First-principles data

[r²SCAN] tetragonal ZrRhIrGa (I-4m2): ρλ along the worst axis = 86.2 ×10⁻¹⁶ Ω m²
[r²SCAN] Ni2CuZn5 (I4/mmm): ρλ along the worst axis = 8.13 ×10⁻¹⁶ Ω m²
[r²SCAN] tetragonal Zr2ZnAl (I4/mmm): ρλ along the worst axis = 26.4 ×10⁻¹⁶ Ω m²
[r²SCAN] V2MoRh3 (P4/mmm): ρλ along the worst axis = 9.98 ×10⁻¹⁶ Ω m²
[r²SCAN] tetragonal Sc2NbGe2 (P4/mbm): ρλ along the worst axis = 104 ×10⁻¹⁶ Ω m²
[r²SCAN] orthorhombic Zr5Sn (Cmmm): ρλ along the worst axis = 25.1 ×10⁻¹⁶ Ω m²
[r²SCAN] orthorhombic Ta6Mn5Fe (Immm): ρλ along the worst axis = 21.6 ×10⁻¹⁶ Ω m²
[r²SCAN] tetragonal TiTaAu (P4/nmm): ρλ along the worst axis = 18.1 ×10⁻¹⁶ Ω m²
[r²SCAN] Pt3Ga2S2 (R-3m): ρλ along the worst axis = 28.0 ×10⁻¹⁶ Ω m²
[r2SCAN+rVV10] Sn2BiAs (R-3m): ρλ along the worst axis = 10.3 ×10⁻¹⁶ Ω m²
[r²SCAN] tetragonal Sr2EuTl3 (P4/mmm): ρλ along the worst axis = 17.1 ×10⁻¹⁶ Ω m²
[r²SCAN] Sr2CuMnO3S (P4/nmm): ρλ along the worst axis = 317 ×10⁻¹⁶ Ω m², degree of spin polarization of the current = 97 %